Compound & Space group & Method & Result \\
\hline
half-Heusler NiTiSb & - & r²SCAN & titanium 3d density of states at the Fermi energy per eV per titanium atom 1.47; nickel 3d density of states at the Fermi energy per eV per nickel atom 0.50; antimony 5s density of states at the Fermi energy per eV per antimony atom 0.009; antimony 5p density of states at the Fermi energy per eV per antimony atom 0.14 \\
ordered Hf$_{0.5}$Zr$_{0.5}$Ni$_{2}$Al & P$\bar{6}$m2 & r²SCAN & hafnium 5d density of states at the Fermi energy per eV per hafnium atom 0.79; zirconium 4d density of states at the Fermi energy per eV per zirconium atom 0.87; nickel 3d density of states at the Fermi energy per eV per nickel atom 0.38; aluminum 3p density of states at the Fermi energy per eV per aluminum atom 0.72 \\
VCrSe$_{3}$ & R$\bar{3}$ & r²SCAN & chromium 3d density of states at the Fermi energy per eV per chromium atom 0.059; vanadium 3d density of states at the Fermi energy per eV per vanadium atom 0.54; selenium 4p density of states at the Fermi energy per eV per selenium atom 0.079 \\
MgCu2Au & Pmmn & r²SCAN & copper 3d density of states at the Fermi energy per eV per copper atom 0.076; gold 5d density of states at the Fermi energy per eV per gold atom 0.057 \\
orthorhombic Ni$_{2}$BaP$_{4}$ & - & r²SCAN & barium 5d density of states at the Fermi energy per eV per barium atom 0.13; nickel 3d density of states at the Fermi energy per eV per nickel atom 0.37; phosphorus 3p density of states at the Fermi energy per eV per phosphorus atom 0.20 \\
ordered Mn$_{3}$Ge$_{0.5}$Si$_{0.5}$ & P4/mmm & r²SCAN & manganese 3d density of states at the Fermi energy per eV per manganese atom 0.52; germanium 4s density of states at the Fermi energy per eV per germanium atom 0.015; germanium 4p density of states at the Fermi energy per eV per germanium atom 0.16; silicon 3p density of states at the Fermi energy per eV per silicon atom 0.17 \\
BiSn$_{4}$Sb$_{2}$ & R$\bar{3}$m & r2SCAN+rVV10 & tin 5s density of states at the Fermi energy per eV per tin atom 0.086; tin 5p density of states at the Fermi energy per eV per tin atom 0.22; bismuth 6s density of states at the Fermi energy per eV per bismuth atom 0.016; bismuth 6p density of states at the Fermi energy per eV per bismuth atom 0.40; antimony 5s density of states at the Fermi energy per eV per antimony atom 0.030; antimony 5p density of states at the Fermi energy per eV per antimony atom 0.28 \\
Ir$_{4}$WTi$_{5}$ & P4/mmm & r²SCAN & titanium 3d density of states at the Fermi energy per eV per titanium atom 0.79; tungsten 5d density of states at the Fermi energy per eV per tungsten atom 0.60; iridium 5d density of states at the Fermi energy per eV per iridium atom 0.71 \\